DFT results

Si at the Σ3 (111)[1-10] symmetric tilt grain boundary in bcc Mo, one solute atom per 0.69 nm² by RPBE (remark: only its sign in r2SCAN was checked against measurements) -> ΔW_sep per solute atom (Rice-Wang), solute at the most stable site of either fracture surface, negative for embrittlement -0.25 eV